{"compound": "La3Ni3Sn4", "space_group": "I-43d", "method": "DFT (r2SCAN)", "computed energy gap [eV]": 0.0}
{"compound": "Ra3MoN4", "space_group": "Pbca", "method": "hybrid DFT (HSE06)", "computed direct band gap [eV]": 2.58}
{"compound": "Cu8Ga7OsO16", "space_group": "P1", "method": "hybrid DFT (HSE06)", "computed direct band gap [eV]": 1.00}
{"compound": "Mg16SiC7", "space_group": "Fm-3m", "method": "r2SCANh", "magnetic moment per atom [μB per atom]": 0.0}
{"compound": "LuBi(BO3)2", "space_group": "R-3", "system": "(10-14) surface plane", "method": "r2SCAN+rVV10", "ionization energy [eV]": 6.2}
{"compound": "Y3InO6", "space_group": "R-3", "system": "Co interstitial", "method": "the study of a defect (r2SCAN, against HSE06's band edges)", "ΔE_f of the defect at midgap under optimal growth conditions for its formation [eV]": 2.17, "interstitial formation energy at mid-gap (elemental reference) [eV]": 2.17}
{"compound": "KCu3Sb2", "space_group": "C2/m", "method": "r2SCAN, from the Fermi surface", "mean plasma frequency [eV]": 3.66}
{"compound": "Hf2TcPd", "space_group": "Fm-3m", "system": "(211) surface plane", "method": "r2SCAN+rVV10", "E_vac − E_F [eV]": 3.8}